According to optB88-vdW//rev-vdW-DF2, the reaction cyclo[CH(CH3)CH2CH2CH2CH2]* → cyclo[C(CH3)CH2CH2CH2CH2]* + H* on Rh(100) (remark: the same calculation in rev-vdW-DF2 missed its lab check) has an activation barrier from the adsorbed reactant of 0.72 eV and an energy of the transition state relative to the gas-phase reactant of -0.16 eV.